r²SCAN predicts that the (100) surface of SrAg2SbAs [P4/nmm] (11.5 Å film) has a surface energy per unit area of 0.6 J/m².
optPBE-vdW predicts that V_Mo^{0} in Ti6MoCu [I4/mmm] (32-atom cell, chemical potentials of the pure elements) (remark: doubtful: it includes the strain energy of another functional's geometry) has a formation energy of 1.1 eV.
GGA-PBEsol gives Zr5TiPt4Ni2 [Pm] (remark: doubtful: the cell and its end members may not have kept one structure) a formation energy referenced to the P21/m phases of Ti3Pt2Ni and Zr3Pt2Ni of 8.927 meV/atom.
PET-OMat-S (machine-learned potential) predicts that Ti4Rh2Pt2Cu3AgAl4 [I-42m] has a bulk modulus of 157 GPa.
GGA-PBEsol gives NbMo2Pt(110) [Ama2] (4.1 Å thick layer) a surface energy per unit area of 2.8 J/m².
r2SCAN+SOC predicts that Au5Ag(10-10) [P-62m] (12.9 Å thick layer) (remark: doubtful: it includes the strain energy of another functional's geometry) has a surface energy per unit area of 1.1 J/m².
SOGGA gives NbMo3Co3 [P-6m2] a calculated band gap E_g of 0.0 eV.
r2SCAN+rVV10 predicts that the (10-10) surface of YNiSn [P-62m] (18.7 Å film) has a density of electronic states g(E) within roughly 0.2 eV on either side of the Fermi level of 0.534 states/eV per atom.
HSE06 gives the (001) surface of Nb6Mo5Mn [Immm] (13.4 Å film) a density of electronic states g(E) within roughly 0.2 eV on either side of the Fermi level of 0.690 states/eV per atom.
vdW-DF-C09 predicts that Zn_In (7-fold site) in Au5In3 [Cmcm] (1 in every 12 substituted) has a density of electronic states g(E) within roughly 0.4 eV on either side of the Fermi level of 0.310 states/eV per atom.
GGA-PBEsol predicts that SnTaO3(100) [C2] (7.7 Å thick layer) has a surface energy per unit area of 0.7 J/m².
GGA-PBEsol gives the (110) surface of MgMnF4 [C2/c] (9.2 Å film) a maximum atom-resolved spin moment of 4.356 μB.
HISS+SOC predicts that Sr2RuH6(111) [Fm-3m] (13.0 Å thick layer) (remark: doubtful: it includes the strain energy of another functional's geometry) has a surface energy per unit area of 0.5 J/m².
r2SCAN+D3(BJ)-ATM gives the (100) surface of Sr2AgAl [P21/m] (11.9 Å film) an E_vac − E_F of 2.8 eV.
GGA-PBEsol predicts that Y2S3(010) [Pnma] (3.8 Å thick layer) has an ionization energy of 6.5 eV.
r²SCAN predicts that Ag5BiTe6(010) [C2/m] (6.2 Å thick layer) has a density of electronic states g(E) within roughly 0.2 eV on either side of the Fermi level of 0.768 states/eV per atom.
r2SCAN+D3(BJ) gives Pt2Te2Se5S3 [P1] a formation energy of -0.2 eV per atom.
PET-OMat-S (machine-learned potential) predicts that V3Ru4Zn [R-3m] has a polycrystalline shear modulus in the Voigt-Reuss-Hill approximation of 98.04 GPa, an E_VRH of 256.8 GPa, a C11 of 366.6 GPa, a C12 of 160.6 GPa, a C13 of 149.9 GPa and a C33 of 369.7 GPa.
optPBE-vdW predicts that a neutral Sn vacancy (6-fold site) in MgZnSnO4 [Cm] (28-atom cell) has a net spin magnetic moment per cell of 3.999 μB and a maximum atom-resolved spin moment of 0.552 μB.
GAM gives YPd3Au4(100) [Immm] (9.9 Å thick layer) a density of electronic states g(E) within roughly 0.2 eV on either side of the Fermi level of 0.367 states/eV per atom.
HSE12 gives Ca2GeS4 [P21] a calculated largest E_g near the Fermi energy of 3.965 eV and a calculated energy separation between the highest filled and lowest empty states of 3.965 eV.
rev-vdW-DF2 gives V_Br^{0} in YHBrI [P-6m2] (supercell of 32 atoms) a calculated largest E_g near the Fermi energy of 1.575 eV and a calculated energy separation between the highest filled and lowest empty states of 0.520 eV.
AM05 gives a neutral C interstitial in CoNiSi4 [Pmmn] (24-atom cell, from the pure elements) (remark: doubtful: it includes the strain energy of another functional's geometry) a formation energy of 4.1 eV.
HSE06 predicts that RbPtO6I(11-20) [P312] (7.8 Å thick layer) has an average nearest-neighbor distance of 1.947 Å, a slab thickness between the outermost nuclei of 7.762 Å and a min. internuclear distance of 1.754 Å.
r²SCAN gives K2CdSnS4(001) [I-42m] (13.4 Å thick layer) a surface energy per unit area of 0.8 J/m².
LDA predicts that CdAs2(100) [P41212] (8.4 Å thick layer) (remark: doubtful: it includes the strain energy of another functional's geometry) has a surface energy per unit area of 0.7 J/m².
HSE06 predicts that Cs2PtH4(100) [P42/mnm] (15.2 Å thick layer) has an electron affinity χ of 0.9 eV.
rev-vdW-DF2 gives HfZr2N [Cmc21] a density of electronic states g(E) within roughly 0.2 eV on either side of the Fermi level of 0.657 states/eV per atom.
r²SCAN predicts that Ti3Fe2Al [P4/mmm] has a lattice parameter along the a axis of 2.938 Å, a c-axis lattice parameter of 9.584 Å, a density of 5.665 g cm⁻³, an average nearest-neighbor distance of 2.584 Å and a min. internuclear distance of 2.543 Å.
r2SCAN+D4 predicts that Ba2Sr2P2O [I4/mmm] has a cell volume per atom of 28 A^3/atom.
r²SCAN predicts that Au_Fe in B2 CoFe (1 in every 16 substituted) has a substitution energy of 1.3 eV.
r²SCAN predicts that HfZrNb2N4 [P3m1] has a lattice parameter along the a axis of 3.065 Å and a c-axis lattice parameter of 11.03 Å.